Computed values

DFT (r2SCAN) gives SnTa2O6 (Pc) a total magnetic moment per atom of 0.00 Bohr magnetons per atom.
rev-vdW-DF2 gives Sr3La3Bi2Se4 (P-3m1, no. 164) a total magnetic moment per atom of 0.00 Bohr magnetons per atom.
DFT (r2SCAN) predicts that La3AgIn2Se8 (I-42d, no. 122) has a total magnetic moment per atom of 0.00 Bohr magnetons per atom.
DFT (r2SCAN) gives NaLiInBi (P4/nmm, no. 129) a total magnetic moment per atom of 0.00 Bohr magnetons per atom.
DFT (r2SCAN) gives PdPt2Be6 (C222, no. 21) a total magnetic moment per atom of 0.00 Bohr magnetons per atom.
DFT (r2SCAN) predicts that Ni15O16 (P-1, no. 2) has a total magnetic moment per atom of 0.00 Bohr magnetons per atom.
DFT (r2SCAN) predicts that ZnTaNbO6 (P1, no. 1) has a total magnetic moment per atom of 0.00 Bohr magnetons per atom.
DFT (r2SCAN) predicts that Sr3N (R-3c, no. 167) has a total magnetic moment per atom of 0.00 Bohr magnetons per atom.
DFT (r2SCAN) gives Sr8Zr2Ta19Fe19Co2Sb21S8 (P3m1, no. 156) (remark: the magnetic order is undecided) a total magnetic moment per atom of 0.00 Bohr magnetons per atom.
DFT (r2SCAN) gives LuSc3Mo4C8 (R-3m, no. 166) a total magnetic moment per atom of 0.00 Bohr magnetons per atom.
r²SCAN+rVV10 predicts that Be4Al3Si5C7N3 (R3m, no. 160) has a total magnetic moment per atom of 0.00 Bohr magnetons per atom.
r²SCAN+U predicts that Ba5SrFe4Ga2Si3O21 (P2, no. 3) has a total magnetic moment per atom of 0.00 Bohr magnetons per atom.